DFT results

Task: estimate the r2SCAN meta-GGA result for Ti₃Ru₄Ga (space group Pmmm, #47).
Answer: mean atomic volume 14 Å³/atom

Q: What does r2SCAN+rVV10 give for Fr2VSe3 (space group Cmcm)?
A: The energy above the convex hull is 20 meV/atom, the crystallographic density D_x is 5.83 g/cc and the ΔE_f with SOC is -1.233 eV/atom.

Q: What does r2SCAN meta-GGA give for Ba₃CrN₄ (space group Pnma, #62)?
A: The formation energy per atom is -1.0 eV/atom.

Q: What does r2SCAN meta-GGA give for Li2Sr6Cr2ON8 (space group P-1)?
A: The electron effective mass at 18° from [101] is 1.5 mₑ, the electron effective mass at 4° from the normal to the ac plane is 1.9 mₑ and the electron effective mass at 6° from [101̄] is 3.1 mₑ.

Q: What does r2SCAN+rVV10 give for RbAuBr₂Cl (space group I4/mmm, #139)?
A: The hole eff. mass (ab plane) is 0.10 mₑ and the effective mass of holes in the c direction is 0.93 mₑ.

Q: What does r2SCAN meta-GGA give for BaNi₃S₃ (space group P6₃/m, #176)?
A: The electric field gradient V_zz at Ba is 8.06 ×10²¹ V/m², the Ba-site field-gradient asymmetry parameter is 0.00, the Ba quadrupolar coupling magnitude is 46.0 MHz, the highest NQR transition frequency for Ba is 23.0 MHz, the electric field gradient V_zz at Ni is -4.75 ×10²¹ V/m² and the Ni-site field-gradient asymmetry parameter is 0.40.

Task: estimate the r2SCAN meta-GGA result for Fe6ZnInN2 (space group R-3m).
Answer: Fe 3d partial density of states at the Fermi level per eV per Fe atom 0.99, Zn 3d partial density of states at the Fermi level per eV per Zn atom 0.022, In 5s partial density of states at the Fermi level per eV per In atom 0.020, In 5p partial density of states at the Fermi level per eV per In atom 0.11 and N 2p partial density of states at the Fermi level per eV per N atom 0.12

Q: What does r2SCAN meta-GGA give for Cu₆Au₃Ga (space group P2₁/m, #11)?
A: The number of electrons in occupied 4p states per Ga atom is 2.8 and the band center ε_4p − E_F of occupied Ga states is -4.08 eV.

Q: What does r2SCAN+U give for Sr₂YbCu₂O₄Cl₂ (space group I4/mmm, #139)?
A: The plasma frequency is 1.56 eV, the v_F,rms is 1.36 ×10⁵ m/s, the ρ_0 × λ is 67.9 ×10⁻¹⁶ Ω m², the lowest Drude plasma frequency is 0.07 eV, the ħω_p (max) is 1.91 eV and the figure of merit ρλ along the optimal transport axis is 45.5 ×10⁻¹⁶ Ω m².

Q: What does r2SCAN meta-GGA give for Rh₂SnGe (space group Pmmn, #59)?
A: The unscreened intraband plasma energy is 5.44 eV, the unscreened plasma energy (minimum over polarisation directions) is 4.32 eV, the lowest-energy plasmon is 18.11 eV, the plasmonic quality factor −ε_1/ε_2 at 633 nm is 0.18, the α_s (opaque sample) is 44 % and the luminous transmittance of a 10 nm thick film is 31 %.

Task: estimate the r2SCAN+U result for Bi2FeGaO6 (space group P1).
Answer: stiffness matrix element C45 -5.3 GPa, stiffness matrix element C46 -7.3 GPa and stiffness matrix element C56 -21.9 GPa

Task: estimate the r2SCAN+rVV10 result for C₁₂H₆Br₄O₄S (space group C2/c, #15).
Answer: average net Bader charge per C atom 0.07 e, average net Bader charge per H atom 0.29 e, average net Bader charge per O atom -1.29 e, average net Bader charge per S atom 2.66 e and average net Bader charge per Br atom -0.03 e

Q: What does r2SCAN meta-GGA give for Co2IrAl4 (space group R-3m)?
A: The mean atomic volume is 13 Å³/atom.

Task: estimate the r2SCAN meta-GGA result for Sc₃Ni₈Ga₄ (space group Fm3̄m, #225).
Answer: unscreened intraband plasma energy 3.21 eV, lowest-energy plasmon 14.55 eV, plasmonic quality factor −ε_1/ε_2 at 633 nm 0.42, α_s (opaque sample) 36 %, luminous transmittance of a 10 nm thick film 29 % and mean imaginary part of the interband dielectric function from 800 to 2500 nm 44

Task: estimate the r2SCAN meta-GGA result for TiTaPt₂ (space group Cmmm, #65).
Answer: stiffness matrix element C44 134 GPa, stiffness matrix element C55 51.2 GPa and stiffness matrix element C66 139 GPa

Q: What does r2SCAN meta-GGA give for Cr₄AsP₃ (space group Pmm2, #25)?
A: The stiffness matrix element C44 is 122 GPa, the stiffness matrix element C55 is 44.0 GPa and the stiffness matrix element C66 is 123 GPa.

Task: estimate the r2SCAN shifted to the HSE06 gap + SOC result for NH₄PbCl₃ (space group R3, #146).
Answer: static refractive index n(0) 1.88, ε_∞ 3.54, index of refraction n for 589 nm light 1.99, long-wavelength birefringence 0.061, Δn(589 nm) 0.086 and direct-transition absorption onset at α = 1 × 10⁴ cm⁻¹ 2.62 eV

Q: What does r2SCAN meta-GGA give for Ba₂Si₅N₈ (space group Pmn2₁, #31)?
A: The G-modulus is 109 GPa, the Young modulus is 270 GPa, the Poisson coefficient is 0.24, the crystallographic density D_x is 4.63 g/cc, the bulk modulus B is 174 GPa and the universal anisotropic index is 0.12.

Q: What does r2SCAN meta-GGA give for La₂Rh₃IrGe₄ (space group P4̄m2, #115)?
A: The DOS at E_F with SOC is 0.60 per eV per atom.

Task: estimate the r2SCAN+rVV10 result for PtSnTe₄ (space group P2/m, #10).
Answer: Re(ε) at 633 nm 0.86 and imaginary dielectric function ε_2(633 nm) 30

Q: What does r2SCAN+rVV10 give for Cs₂Bi₃ (space group Fmmm, #69)?
A: The DOS at E_F with SOC is 0.07 per eV per atom.

Q: What does r2SCAN meta-GGA give for Pd₆PtSi (space group R3̄, #148)?
A: The mean Bader atomic volume of palladium is 16.0 Å^3, the mean Bader atomic volume of platinum is 18.1 Å^3 and the mean Bader atomic volume of silicon is 7.4 Å^3.

Q: What does r2SCAN meta-GGA give for LaPd₄Ag (space group F4̄3m, #216)?
A: The number of electrons in occupied 5d states per La atom is 2.1, the band center ε_5d − E_F of occupied La states is -2.41 eV, the number of electrons in occupied 4f states per La atom is 0.2, the band center ε_4f − E_F of occupied La states is -2.22 eV, the number of electrons in occupied 4d states per Pd atom is 9.3 and the band center ε_4d − E_F of occupied Pd states is -2.55 eV.

Q: What does r2SCAN meta-GGA give for Fe₂IrB (space group Cmcm, #63)?
A: The unscreened intraband plasma energy is 4.37 eV, the unscreened plasma energy (minimum over polarisation directions) is 4.24 eV, the plasmonic quality factor −ε_1/ε_2 at 633 nm is 0.01, the α_s (opaque sample) is 38 %, the luminous transmittance of a 10 nm thick film is 18 % and the spectral width of the hyperbolic regime is 0.00 eV.